Calculated properties

Calculations on BaBiNaO₆Zr in F4̄3m, cubic (biaxially strained by +2.4% in the (001) plane, cell otherwise fixed) with PBE (remark: doubtful) yield a conduction-band effective mass of 0.33 mₑ.

Calculations on MgZr₂O₅ (magnesium zirconium oxide) in Cmcm, orthorhombic with TPSS yield a conduction-band effective mass of 1.54 mₑ.

Calculations on AuScZr2O6 in Pmm2 with PBEsol yield a conduction-band effective mass of 0.41 mₑ.

Calculations on ordered W₀.₅Mo₀.₅O₃ in Pm, monoclinic ((001) biaxial strain, ε = -3%) with revPBE (remark: doubtful) yield a conduction-band effective mass of 0.55 mₑ.